{"formula": "ScRuP", "sg": "P-62m", "xc": "PBEsol", "density of states within about 0.4 eV of the Fermi level [states/eV per atom]": 0.364}